First-principles data

At the RPBE//r²SCAN+rVV10 level, the etch step (*Si)3Si• + Br2(g) → (*Si)3SiBr + Br(g) (the dangling bond taking Br from Br2) on Si(111), with one F on each top Si atom (1.15 nm² cell) (remark: r2SCAN+rVV10 missed its lab check on barriers; no saddle was found; semilocal DFT tends to lower or remove radicals' barriers; the barrier from the intact adsorbed state is unknown) shows an overall energy barrier, desorption included (largest energy rise from any state to any later state) of 0.03 eV. According to ωB97M-V//PBE0-D3(BJ), the gas-phase reaction MoO(OtBu)4 → MoO(OH)(OtBu)3 + Me2C=CH2 (remark: not checked against measurements) has a H_TS − H_reactants at 298 K, single step of 184.2 kJ/mol, a ΔG^‡ for one step at 298 K, 1 bar of 180 kJ/mol, a ΔG^‡ for one step at 500 K, 1 bar of 178 kJ/mol and a ΔG^‡ for one step at 700 K, 1 bar of 176 kJ/mol. At the RPBE//rev-vdW-DF2 level, PO* dissociation to O* and P* on the Al/Ir-terminated IrAl(110) surface shows an activation energy from the adsorbed reactant of 0.72 eV. At the CCSD(T)//ωB97X-D3(BJ) level, the gas-phase dissociation SiMe2(NHMe) → SiMe2 + NHMe (remark: not checked against measurements) shows a BDE at 0 K of 3.15 eV.